Crystal & Symmetry & Theory & Remark & Result \\
\hline
Cu13Si2 & #2 & r2SCAN & - & average Bader volume of Cu 11.3 Å³; average Bader volume of Si 13.0 Å³ \\
NaTaS3 & #15 & r2SCAN & - & electron effective mass along c 1.4 mₑ; electron effective mass along [010] 2.6 mₑ; electron effective mass perpendicular to the bc plane 5.0 mₑ \\
PSI & P212121 & r2SCAN+rVV10 & - & energy above hull (E_hull) 6 meV/atom; cohesive energy (E_coh) 2.84 eV per atom; density 3.62 g/cc; SOC-corrected formation energy -0.140 eV per atom \\
Mg2GaAl & #12 & r2SCAN & metallic, and in good metals electrons carry most of the heat & bulk-to-shear modulus ratio 1.76; speed of sound (longitudinal) 5.56 km/s; S-wave velocity VS 3.16 km/s; average sound speed v_avg 3.51 km/s; ΘD 394 K; amorphous limit of the lattice thermal conductivity 0.94 W/mK \\